| crystal | space group | case | theory | calculated E_gap [eV] | lab value |
|---|---|---|---|---|---|
| ordered Sr0.25Ca0.75S | #166 | - | HSEsol | 3.21 | - |
| CrZr6I12 | #148 | - | DFT-HSE06 | 1.59 | - |
| CsTl3Cl4 | #123 | - | DFT-HSE06 | 3.32 | - |
| Lu2GeWO8 | #82 | - | DFT-HSE06 | 4.66 | - |
| cuprite cuprous oxide | - | - | DFT-HSE06 | 1.96 | band gap 2.2 eV (direct) |
| SrCa2WO6 | #7 | - | DFT-HSE06 | 4.72 | - |
| CaOsN2 | #8 | NSP calculation | r²SCAN+rVV10 | 0.50 | - |
| La2Cd3As4 | #156 | - | DFT-HSE06 | 0.49 | - |
| TaOS | #59 | - | r²SCAN+rVV10 | 0.00 | - |
| Li2BaMg(PO4)2 | #147 | - | DFT-HSE06 | 7.86 | - |
| AgAuHgP2 | #63 | start: r²SCAN | GW (G₀W₀@r²SCAN) | 0.37 | - |
| ZnGaBS4 | I-4 | - | r²SCANh | 3.80 | - |
| CaAl2ThO6 | #31 | - | DFT-HSE06 | 7.00 | - |
| SrHfF6 | Fm-3m | start: r²SCAN | GW (G₀W₀@r²SCAN) | 11.72 | - |
| Ba2Zr3O8 | #12 | - | DFT-HSE06 | 5.46 | - |
| Ni2Al2Si | #10 | - | DFT-r2SCAN | 0.00 | - |